DFT results

With r²SCAN, we obtain for the (100) surface of In2AlNSb2 (I-4m2) (6.2 Å film) a calculated E_gap of 0.00 eV.
With MACE-MPA-0 (machine-learned potential), we obtain for a neutral Pb interstitial in Au4PbBi (F-43m) (24-atom cell, from the pure elements) a defect formation enthalpy ΔH_f of 1.94 eV.
With PET-OMAD-S (machine-learned potential), we obtain for the hafnium titanium nitride Hf₂Ti₃N₅ (Immm, #71) a volume of 10.2 Å^3/atom.
Calculations on In₂PSb(112̄0) (P3m1, #156) (8.9 Å film) with GGA-PBE yield a conduction band minimum below the vacuum level of 3.96 eV.
Calculations on rutile vanadium(IV) oxide(001) (P4₂/mnm, #136) (7.1 Å film) with GGA-PBE yield an avg. NN distance r_NN of 1.836 Å, a vertical distance between the film's topmost and bottommost nuclei of 5.666 Å and a closest atom–atom distance of 1.772 Å.
With GGA-PBE, we obtain for CNNb₂ (P3̄m1, #164) a DOS within ~0.2 eV of E_F of 0.423 states/eV per atom and an average Fermi velocity of 4.570 10⁵ m/s.
Calculations on zinc metagermanate (ZnGeO₃) (R32, #155) with rigid-ion Morse (force field) yield a volume of 9.6 Å^3/atom.
Calculations on a neutral H interstitial defect in chromic fluoride (CrF₃) (R3̄c, #167) (32-atom cell) with SCAN yield a total spin moment per cell of 25 Bohr magnetons and a largest single-site spin moment (m_max) of 3.043 Bohr magnetons.
Calculations on a (110)-oriented surface of triiron silicide (Fe₃Si) (Fm3̄m, #225) (3.9 Å film) with GGA-PBEsol yield a net magnetization of 1.62 μB/atom.
With GGA-PBEsol, we obtain for a neutral Ni-site vacancy (11-fold site) in platinum nickel silicide PtNi₃Si₄ (Amm2, #38) (32-atom cell, from the pure elements) a defect formation enthalpy ΔH_f of 1.85 eV.
With GGA-PBEsol, we obtain for the (110) surface of YSc2N3 (I4/mmm) (9.3 Å film) a workfunction of 3.26 eV.
With WC, we obtain for a Nb substitutional on Ta (site 2 of 4) in titanium tantalum aluminum carbide TiTa₂AlC₂ (P3m1, #156) (25% Nb) a DOS within ~0.4 eV of E_F of 0.337 states/eV per atom.
With GGA-PBE, we obtain for a Ru substitutional on Co in cobalt nickel silicide CoNiSi₄ (Pmmn, #59) (1 in 4) (remark: doubtful: it includes the strain energy of another functional's geometry) a substitutional energy of 0.70 eV.
With PBEsol+D3, we obtain for the (010) surface of Ga3AlP2As2 (Cm) (4.0 Å film) a calculated lowest direct band-gap energy E_dir of 2.042 eV.
With GGA-PBEsol, we obtain for the (010) surface of orthorhombic ZnSiN2 (Pna21) (9.4 Å film) a VBM depth below vacuum of 6.12 eV.
With GGA-PBE, we obtain for the hafnium titanium silicide HfTiSi₂ (P2₁/m, #11) a DOS within ~0.2 eV of E_F of 0.285 states/eV per atom.
Calculations on a slab cut parallel to the (100) plane of calcium pernitride (CaN₂) (about 9 Å thick, with Mg for the outermost Ca) with PBE+D3 yield a workfunction of 2.91 eV.
With PET-MAD-S 1.6 (machine-learned potential), we obtain for the (11-20) surface of PtCuAl3 (P3m1) (6.4 Å film) a surface energy per unit area of 1.42 J m⁻².
With SevenNet-0 (machine-learned potential), we obtain for intermetallic MnCo(112̄0) (P6̄m2, #187) (4.9 Å film) a surface energy per unit area of 2.25 J m⁻².
With r²SCAN, we obtain for Cd₂HgS₂Se (Cm, #8) a m_h* (harmonic average over directions) of 0.211 m_e.
With GGA-PBEsol, we obtain for a neutral Zn vacancy in K4ZnP2 (R-3m) (28-atom cell) a calculated maximum gap around the Fermi energy of 0.824 eV and a calculated energy gap between occupied and unoccupied states of 0.000 eV.
Calculations on silicon(IV) sulfide (SiS₂) (P2₁/c, #14) with DFT-LDA yield a m_h* (harmonic average over directions) of 1.319 m_e.
Calculations on the (11-20) surface of GaAlN2 (R3m) (9.4 Å film) with HSE yield a VBM depth below vacuum of 6.32 eV.
With GGA-PBE, we obtain for AlGa₄N₈Sc₂Y (I4̄m2, #119) (remark: doubtful: it includes the strain energy of another functional's geometry) a formation energy from the elements of -0.90 eV/atom.
With r²SCAN, we obtain for intermetallic CoFe(112̄0) (R3̄m, #166) (8.9 Å film) a DOS within ~0.2 eV of E_F of 0.900 states/eV per atom, a spin polarization near the Fermi level of -67.40 % and a largest single-site spin moment (m_max) of 3.201 Bohr magnetons.
Calculations on a P substitutional on O (site 1 of 3) in ditantalum pentoxide (Ta₂O₅) (Cmmm, #65) (1 in 20) with GGA-PBE (remark: doubtful: it includes the strain energy of another functional's geometry) yield a substitutional energy of 7.49 eV.
With DFT-LDA, we obtain for GeHfSi₃Ti(100) (C2, #5) (8.7 Å film) (remark: doubtful) a DOS within ~0.2 eV of E_F of 0.494 states/eV per atom.
With PET-OMat-S (machine-learned potential), we obtain for a neutral Hf vacancy in TiHfCN (R3m) (28-atom cell, from the pure elements) a defect formation enthalpy ΔH_f of 5.19 eV.
With GGA-PBE, we obtain for a Cl substitutional on O (site 2 of 4) in Cu₂HO₅P (Pnnm, #58) (1 in 20) an average distance from the dopant site to its nearest neighbor of 2.083 Å and a relative variation of the volume per atom of 12.32 %.
With MACE-MPA-0 (machine-learned potential), we obtain for a Nb substitutional on Hf in hafnium titanium nitride HfTi₂N₃ (I4/mmm, #139) (1 in 5) a substitutional energy of 1.68 eV.
Calculations on Sb substituting for Te in K2Te (Fm-3m) (1 in 8) with MACE-MPA-0 (machine-learned potential) yield a substitutional energy of 2.16 eV.
With GGA-PBEsol, we obtain for a neutral Se-site vacancy in Hg₂SeTe (R3m, #160) (28-atom cell, from the pure elements) a defect formation enthalpy ΔH_f of 1.34 eV.